At the DFT-r2SCAN level, monoclinic PdAu3F9 in Cc shows a minimum Pd–F interatomic distance of 1.89 angstrom and a minimum Au–F interatomic distance of 1.92 angstrom.
According to r2SCAN+rVV10, C11H10O2 in P-1 has a minimum C–H interatomic distance of 1.08 angstrom, a minimum C–O interatomic distance of 1.22 angstrom and a NN C–C separation of 1.35 angstrom.
According to DFT-r2SCAN, orthorhombic Ca3Ag2Zn9 in Immm has a NN Zn–Zn separation of 2.57 angstrom, a minimum Ag–Zn interatomic distance of 2.67 angstrom and a minimum Ca–Zn interatomic distance of 3.06 angstrom.
According to DFT-r2SCAN, trigonal Rh2Cu in P-3m1 has a minimum Rh–Cu interatomic distance of 2.62 angstrom.
At the DFT-r2SCAN level, hexagonal La3MnGa3Ge2 in P-62m shows a minimum Mn–Ga interatomic distance of 2.76 angstrom, a minimum Ga–Ge interatomic distance of 2.91 angstrom and a minimum La–Mn interatomic distance of 3.00 angstrom.
At the DFT-r2SCAN level, ScZrCuGa in F-43m shows a minimum Sc–Cu interatomic distance of 2.86 angstrom, a minimum Sc–Ga interatomic distance of 2.86 angstrom and a minimum Zr–Cu interatomic distance of 2.86 angstrom.
At the DFT-r2SCAN level, Ni3SnSe4 in C2 shows a minimum Ni–Se interatomic distance of 2.32 angstrom and a minimum Sn–Se interatomic distance of 2.63 angstrom.
At the r2SCAN+rVV10 level, Cs2Li2SnCl6 in C2/m shows a minimum Li–Cl interatomic distance of 2.23 angstrom, a minimum Sn–Cl interatomic distance of 2.82 angstrom and a minimum Cs–Cl interatomic distance of 3.47 angstrom.
At the r2SCAN+rVV10 level, triclinic iodine trioxide (IO3) in P-1 shows a minimum I–O interatomic distance of 1.75 angstrom.
At the DFT-r2SCAN level, cubic LiGdPtSn in F-43m shows a minimum Gd–Pt interatomic distance of 2.92 angstrom, a minimum Li–Gd interatomic distance of 2.92 angstrom and a minimum Li–Sn interatomic distance of 2.92 angstrom.
At the DFT-r2SCAN level, Ca2Ir3Al9 in Cmcm shows a minimum Ir–Al interatomic distance of 2.55 angstrom and a minimum Ca–Al interatomic distance of 3.06 angstrom.
According to r2SCAN+rVV10, monoclinic BaAg2SiTe2Se2 in C2 has a minimum Si–Se interatomic distance of 2.28 angstrom, a minimum Si–Te interatomic distance of 2.51 angstrom, a minimum Ag–Se interatomic distance of 2.62 angstrom and a minimum Ba–Se interatomic distance of 3.43 angstrom.
According to DFT-r2SCAN, hcp elemental lithium in P6_3/mmc has a NN Li–Li separation of 3.09 angstrom.
According to DFT-r2SCAN, cubic Hf3Au2Al in Fd-3m has a minimum Au–Al interatomic distance of 2.69 angstrom and a minimum Hf–Au interatomic distance of 2.83 angstrom.
At the r2SCAN+U level, rhombohedral K2MnNb6Cl18 in R-3 shows a minimum Nb–Cl interatomic distance of 2.46 angstrom, a minimum Mn–Cl interatomic distance of 2.59 angstrom and a minimum K–Cl interatomic distance of 3.46 angstrom.
According to r2SCAN+U, cubic Rb2AgCuF6 in Fm-3m has a minimum Cu–F interatomic distance of 1.93 angstrom, a minimum Ag–F interatomic distance of 2.30 angstrom and a minimum Rb–F interatomic distance of 3.00 angstrom.
According to DFT-r2SCAN, orthorhombic HoZn2 in Imma has a NN Zn–Zn separation of 2.54 angstrom and a minimum Ho–Zn interatomic distance of 3.01 angstrom.
At the r2SCAN+rVV10 level, triclinic Li2PaPuCl8 in P-1 shows a minimum Li–Cl interatomic distance of 2.32 angstrom, a minimum Pa–Cl interatomic distance of 2.65 angstrom and a minimum Pu–Cl interatomic distance of 2.77 angstrom.
At the DFT-r2SCAN level, orthorhombic MgRhIn4 in Pmma shows a minimum Rh–In interatomic distance of 2.64 angstrom and a minimum Mg–Rh interatomic distance of 2.67 angstrom.
At the DFT-r2SCAN level, triclinic Rb2Ti4H3F21 in P-1 shows a minimum H–F interatomic distance of 0.94 angstrom, a minimum Ti–F interatomic distance of 1.77 angstrom and a minimum Rb–F interatomic distance of 2.86 angstrom.
At the DFT-r2SCAN level, tetragonal BaPdInGe2 in I4mm shows a minimum Pd–Ge interatomic distance of 2.55 angstrom, a minimum Pd–In interatomic distance of 2.75 angstrom and a minimum Ba–Ge interatomic distance of 3.50 angstrom.
At the r2SCAN+rVV10 level, CaCl2·2H2O in Pbcn shows a minimum O–H interatomic distance of 0.97 angstrom, a minimum H–Cl interatomic distance of 2.21 angstrom and a minimum Ca–O interatomic distance of 2.30 angstrom.
According to DFT-r2SCAN, orthorhombic TiNiRhPd in Pmmm has a minimum Ni–Pd interatomic distance of 2.62 angstrom and a minimum Ti–Rh interatomic distance of 2.62 angstrom.
According to DFT-r2SCAN, LaMn10Si2 in C2 has a NN Mn–Mn separation of 2.48 angstrom, a minimum Mn–Si interatomic distance of 2.49 angstrom and a minimum La–Mn interatomic distance of 3.05 angstrom.